Simulation summary

[rev-vdW-DF2] the reaction Me-amd* + O* → CH3NC(CH2)NCH3* + OH* on Ru(10-11), Me-amd: N,N'-dimethylacetamidinate (remark: this method missed its lab check; the barrier may be too low, as DFT didn't follow the whole path): reaction barrier referenced to the separately adsorbed reactants = 1.31 eV